{"formula": "Al3W", "sg": "C2", "case": "spin-unpolarized", "xc": "r²SCAN", "E_f [eV per atom]": -0.07}
{"formula": "Sn2Ti13NiO32", "sg": "Immm", "xc": "r²SCAN+U", "E_f [eV per atom]": -2.93}
{"formula": "PbBe3O4", "sg": "Ama2", "xc": "r²SCAN", "E_f [eV per atom]": -2.43}
{"formula": "Ga8Pd3Y3", "sg": "Immm", "xc": "r²SCAN", "E_f [eV per atom]": -0.78}
{"formula": "Ga2W", "sg": "P6_222", "xc": "r²SCAN", "E_f [eV per atom]": 0.13}
{"formula": "NaLiCdGeO4", "sg": "Pc", "xc": "r²SCAN", "E_f [eV per atom]": -1.84}
{"formula": "Al7PtF24", "sg": "P-1", "xc": "r²SCAN", "E_f [eV per atom]": -3.50}
{"formula": "VTaC2", "sg": "R-3m", "xc": "r²SCAN", "E_f [eV per atom]": -0.58}
{"formula": "monoclinic calcium carbide-III", "xc": "r²SCAN", "E_f [eV per atom]": -0.14, "measured": "CaC2 (α): formation enthalpy = -62.8 kJ/mol (298 K)"}
{"formula": "Cd2FeB2F14", "sg": "P-1", "xc": "HSEsol", "E_f [eV per atom]": -2.58}
{"formula": "Au2MgGeS4", "sg": "I-42m", "xc": "r²SCAN", "E_f [eV per atom]": -0.46}
{"formula": "SrLaCoCuGe2N2", "sg": "Pmm2", "xc": "GGA-PBEsol", "E_f [eV per atom]": -0.68}
{"formula": "Au2ZnSiSe4", "sg": "I-4", "xc": "r²SCAN", "E_f [eV per atom]": -0.30}
{"formula": "Ta21AlCu8Se43", "sg": "P3", "xc": "r²SCAN+D4", "E_f [eV per atom]": -0.79}
{"formula": "Al4Ir3Ni4Si4", "sg": "P-43m", "xc": "r²SCAN", "E_f [eV per atom]": -0.55}
{"formula": "Sr2Nb2O7 (strontium pyroniobate)", "sg": "Cmcm", "case": "spin-unpolarized", "xc": "r²SCAN", "E_f [eV per atom]": -3.20}